DFT results

r2SCAN+U gives NASICON-type Na4Fe2(PO4)3 a mean net atomic charge of Na from Bader analysis of 0.90 e, a mean net atomic charge of Fe from Bader analysis of 1.84 e, a mean net atomic charge of P from Bader analysis of 3.87 e and a mean net atomic charge of O from Bader analysis of -1.57 e.

r2SCAN + SOC predicts that RbNaYCl5 (C2/c) has an electronic band gap at the r2SCAN+SOC level of 5.35 eV.

r2SCAN predicts that Tb3O2(SeO3)2Cl (Pnma) has an average volume per atom of 15.6 Å^3/atom.

r2SCAN predicts that MgHf2In5 (Pbam) has an optical absorption per unit volume of a small spherical particle in water between 400 and 700 nm of 13 μm²/μm³ and an optical absorption per unit volume of a small spherical particle in water between 700 and 1350 nm of 6.1 μm²/μm³.

r2SCAN gives AmMoN3 (C2/c) a g(EF) of 0.39 per eV per atom.

r2SCAN predicts that Co6AlGe (P4/mmm) has a Fermi-level DOS projected onto Co 3d orbitals (per eV per Co atom) of 0.39, a Fermi-level DOS projected onto Al 3p orbitals (per eV per Al atom) of 0.22, a Fermi-level DOS projected onto Ge 4s orbitals (per eV per Ge atom) of 0.050 and a Fermi-level DOS projected onto Ge 4p orbitals (per eV per Ge atom) of 0.21.

r2SCAN + SOC predicts that C30H35N3O4 (P1) has an energy separation of the spin-split valence bands of 0.00 meV and a spin splitting of the conduction band of 0.00 meV.

r2SCAN gives Y2AgAu3Ga4 (P-4m2) a bulk modulus of 108 GPa.

r2SCAN predicts that Zr3CoNiAuAl3 (P-6) has a 5d orbital population per Au atom (occupied states) of 9.5, a normalized first moment of the occupied Au 5d projected density of states about EF of -5.74 eV, a 3p orbital population per Al atom (occupied states) of 2.4 and a normalized first moment of the occupied Al 3p projected density of states about EF of -3.10 eV.

r2SCAN+U predicts that RhMoO4 (I41md) has a mean atoms-in-molecules (AIM) basin volume for Rh of 11.5 Å^3, a mean atoms-in-molecules (AIM) basin volume for Mo of 9.7 Å^3 and a mean atoms-in-molecules (AIM) basin volume for O of 11.1 Å^3.

r2SCAN gives Cu2O (Imma) an imaginary part of the interband dielectric function at 3 eV of 11 and an imaginary part of the interband dielectric function at 5 eV of 4.6.

r2SCAN gives PdCuAg2 (Pmma) a ρλ product along the least favorable axis of 11.6 ×10⁻¹⁶ Ω m².

r2SCAN+rVV10 gives Sr2PaNpS6 (P2_1/c) a calculated E_gap of 0.67 eV.

r2SCAN predicts that NiIr (P4/nmm) has a formation energy from the elements of 0.05 eV atom⁻¹.

r2SCAN+U predicts that AgMgCrF6 (P-31c) has a shear modulus μ of 18.9 GPa, a Young's modulus of elasticity of 51.1 GPa, a transverse contraction ratio of 0.35, a volumetric mass density of 4.08 g/cc, a modulus of hydrostatic compression of 50.8 GPa and an elastic anisotropy (universal index) of 1.1.

r2SCAN+rVV10 gives lead telluride (P6_3/mmc) an in-plane (ab) hole effective mass of 0.53 mₑ and a hole effective mass along the c axis of 0.22 mₑ. In the lab, PbTe (halite, Fm-3m) shows a hole mass of 0.14 m_e (density-of-states).

r2SCAN predicts that SrSc2Pt2 (I4/mmm) has a Fermi-level DOS projected onto Sr 4d orbitals (per eV per Sr atom) of 0.37, a Fermi-level DOS projected onto Sc 3d orbitals (per eV per Sc atom) of 0.72 and a Fermi-level DOS projected onto Pt 5d orbitals (per eV per Pt atom) of 0.087.

r2SCAN gives Pt12Ga3Ge (P4/mmm) an imaginary part of the interband dielectric function at 0.5 eV of 9.2, an imaginary part of the interband dielectric function at 0.75 eV of 15, an imaginary part of the interband dielectric function at 1 eV of 24, an imaginary part of the interband dielectric function at 1.25 eV of 29, an imaginary part of the interband dielectric function at 1.5 eV of 30 and an imaginary part of the interband dielectric function at 2 eV of 45.

r2SCAN predicts that Sr2NiPdIn4 (Amm2) has a 5p orbital population per In atom (occupied states) of 2.4 and a normalized first moment of the occupied In 5p projected density of states about EF of -2.49 eV.

HSE06 predicts that Tl2PaF7 (C2/c) has a calculated lowest direct bandgap of 4.47 eV, a calculated band gap with SOC of 4.29 eV and a calculated Eg^dir (with SOC) of 4.33 eV.

r2SCAN predicts that Na14Mg2S9 (P-3) has an average volume per atom of 23.6 Å^3/atom.

r2SCAN predicts that Pd5Pt2Ag2 (P-1) has a g(EF) of 1.10 per eV per atom.

r2SCAN gives Au4Sn3 (I-43d) an unscreened Drude plasma frequency ħω_p of 5.65 eV, a ħω of the lowest plasmon of 11.38 eV, a localized surface plasmon resonance quality factor −ε1/ε2 at 633 nm of 1.2, a fraction of incident sunlight absorbed by an opaque specimen of 19 %, a visible light transmittance of a 10 nm film of 15 % and an average interband contribution to Im(ε) in the 800–2500 nm range of 81.

r2SCAN+rVV10 predicts that Th(C2O4)2·4H2O (C2/c) has an elastic stiffness constant C44 of 12.0 GPa, an elastic stiffness constant C55 of 35.9 GPa, an elastic stiffness constant C66 of 13.0 GPa, an elastic stiffness constant C15 of 7.5 GPa, an elastic stiffness constant C25 of -3.6 GPa and an elastic stiffness constant C35 of 11.2 GPa.